PBEsol predicts that GaAl2P2As (space group Imm2) ([001], [100] shear strain component = +4.5%) (remark: without LO-TO splitting) has an ω_max(Γ) of 437 cm-1.